TaSiGe2 in P-4m2 by HSE12s (remark: doubtful: it includes the strain energy of another functional's geometry) => formation energy referenced to the F-43m phases of SiGe and TaGe 188.0 meV per atom
TaSi3Ge4 in P-43m by LDA (remark: doubtful: it includes the strain energy of another functional's geometry) => formation energy referenced to the F-43m phases of SiGe and TaGe 141.0 meV per atom